First-principles data

Q: What does r2SCAN give for monoclinic Li7Ti5O12 in C2/m, No. 12?
A: The mean atomic volume is 8.9 Å^3/atom.

Task: estimate the r2SCAN result for K3YF6 in P21/c.
Answer: mean atomic volume 18.5 Å^3/atom

Q: What does r2SCAN give for tetragonal Fe2Ni3 in P4/mmm, No. 123?
A: The mean atomic volume is 11.0 Å^3/atom.

Q: What does r2SCAN give for tetragonal Cu2BeSiTe4 in I-4, No. 82?
A: The mean atomic volume is 25.0 Å^3/atom.

Task: estimate the r²SCAN+rVV10 result for cubic Ga8BiAs7 in F-43m, No. 216.
Answer: mean atomic volume 23.5 Å^3/atom

Task: estimate the r2SCAN result for tetragonal Mn4Co3 in I4/mmm, No. 139.
Answer: mean atomic volume 11.9 Å^3/atom

Task: estimate the r2SCAN result for BaAgTeF in P4/nmm.
Answer: mean atomic volume 25.1 Å^3/atom

Q: What does r2SCAN give for Ba3IrO6 in C2/m?
A: The mean atomic volume is 16.8 Å^3/atom.